Simulation summary

* CsLi2Bi (Pmmn): r²SCAN formation energy -0.62 eV per atom
* PbCr2O4 (Fd-3m): PBE formation energy -1.61 eV per atom
* Cs2Ra2SbBr3 (R-3m): r2SCAN+rVV10 formation energy -1.85 eV per atom
* Mg2BeP2 (I41/acd): r²SCAN formation energy -0.58 eV per atom
* MgNb2O4 (Pnnm): r²SCAN formation energy -2.75 eV per atom
* ThUN2 (R-3m): PBE formation energy -1.39 eV per atom
* KCaCuF6 (R-3m): r²SCAN formation energy -2.84 eV per atom
* Cs2RhCl6 (I4/mmm): r2SCAN+rVV10 formation energy -1.57 eV per atom
* GdMnB2 (Pnma): r²SCAN formation energy -0.43 eV per atom
* CsNbI3 (P6_3/mmc): HSE06 formation energy -1.04 eV per atom
* Pd2As (Cmc2_1): r²SCAN formation energy -0.37 eV per atom
* Li3PaSe4 (C2/m): r2SCAN+rVV10 formation energy -1.50 eV per atom
* Na2Li2P2S6 (C2/m): r²SCAN formation energy -1.00 eV per atom
* Mn4Pt5Ga2 (P4mm): r²SCAN formation energy -0.64 eV per atom
* Tl2Cd3Se4 (Ibam): r2SCAN+rVV10 formation energy -0.57 eV per atom
* Li2Ba2Ir2O9 (P-3m1): r²SCAN formation energy -1.70 eV per atom
* Zr2Al (P6/mmm): PBE formation energy -0.04 eV per atom
* RaThBr6 (C2/m): r2SCAN+rVV10 formation energy -2.14 eV per atom
* HfNiPdAl (P4/nmm): r²SCAN formation energy -0.73 eV per atom
* NiMnO2(OH) (Cmc2_1): r2SCAN+U formation energy -1.55 eV per atom
* ReTeS (F-43m): vdW-DF3-opt2 formation energy -0.40 eV per atom
* ScV6Ge4Si2 (P6/mmm): r²SCAN formation energy -0.47 eV per atom
* LuHf2TaO8 (C2): r²SCAN formation energy -3.61 eV per atom
* NbOs2B6 (Cmcm): r²SCAN formation energy -0.36 eV per atom